Simulation summary

* H2O adsorbed on the mixed aluminum/rhodium-terminated (110) face of RhAl already covered with 3.0 AlCl species per square nanometer, 1.01 nm² surface supercell: r2SCAN+rVV10//rev-vdW-DF2 (remark: the same calculation in rev-vdW-DF2 missed its lab check on clean surfaces; the search may have missed a lower arrangement of the layer) chemisorption or physisorption energy (negative if bound) -0.82 eV, ΔE_ads relative to the clean surface (positive = weaker adsorption) -0.22 eV
* O in-diffusion saddle point for the mixed Si–Ti termination of TiSi(210), axes b < c < a, the most weakly bound atom of an adsorbed layer of 5.1 O atoms/nm² (5 per cell), with the others left on the surface, between its most stable site up to 2.15 Å deep and that 2.15 to 4.3 Å deep: rev-vdW-DF2 vibrational wavenumber of O in the frozen host (lower of two modes normal to the path) 523 1/cm, O local vibrational mode (LVM) frequency, higher of two normal to the migration path, host frozen 696 1/cm